First-principles data

antiparallel GaSe-type AlSe/ZrS2 heterobilayer (AlSe on top) in AbC/BaaB stacking, stacking sequence read from the bottom up, capital letters denote anions, lattice-matched by strain / rev-vdW-DF2 (remark: not checked against measurements; sensitive to the choice of valence shells) / energy relative to AbC AccA stacking: 14.99 meV per unit cell / interlayer spacing between the facing atomic planes: 3.157 Å
an antiparallel bilayer of GaSe-type AlSe on HfSe2 in AbC BaaB stacking, sites lettered from the bottom, anions in capitals, strained to a common lattice / r²SCAN+rVV10 (remark: not checked against measurements) / energy relative to AbC AccA stacking: 11.44 meV per unit cell / interlayer spacing between the facing atomic planes: 3.306 Å / electrostatic potential step (vacuum above minus below): 8.6 mV / interlayer shear mode of rigid layers: 11.6 cm-1 / interlayer breathing mode of rigid layers: 27.6 cm-1 / electron transfer from the lower layer to the upper: -0.07 ×10¹² cm⁻²
a bilayer of GaSe-type Ga2SeTe (Se-Ga-Ga-Te from the bottom) on ZrSe2 with its upper layer shifted 1/6 of the cell's long diagonal from AbC CbbC stacking, sites lettered from the bottom, anions in capitals, strained to a common lattice, AbC AccA is at 1/3 / r²SCAN+rVV10 (remark: not checked against measurements) / energy relative to AbC AccA stacking: 49.02 meV per unit cell / interlayer spacing between the facing atomic planes: 3.541 Å / electrostatic potential step (vacuum above minus below): 448.4 mV
antiparallel bilayer of GaSe-type InS on SnSe2 with its upper layer shifted 5/12 of the cell's long diagonal from AbC CbbC stacking, planes lettered upward from the bottom, anions in caps, common lattice by strain, AbC AccA at slide fraction 1/3 / r²SCAN+rVV10 (remark: not checked against measurements) / energy relative to AbC AccA stacking: 9.56 meV per unit cell / interlayer spacing between the facing atomic planes: 3.174 Å / electrostatic potential step (vacuum above minus below): 4.1 mV
a bilayer of GaSe-type GaInS2 (S-In-Ga-S from the bottom) on ZrS2 midway between AbC AccA and AbC BaaB stacking, sites lettered from the bottom, anions in capitals, strained to a common lattice / HSE06-D3(BJ) on r²SCAN+rVV10 geometries (remark: not checked against measurements; sensitive to the layer spacing, which this method didn't relax) / energy relative to AbC AccA stacking: 27.10 meV per unit cell